Computed values

## ZnHfF6 [P-31c]
DFT-PBEsol results
bulk modulus B0: 25 GPa

## Pd3CoPtNi7 [Pmm2]
MS-B86bl results
magnetic moment per atom: 0.72 μB per atom

## MnO4 [P2/m], spins ferromagnetic
DFT (LDA) results
remark: doubtful: it includes the strain energy of another functional's geometry
formation energy per atom: -1.08 eV/atom

## IrPd2 [I4/mmm], at 12 GPa
DFT-HSE06 results
theoretical bandgap: 0.00 eV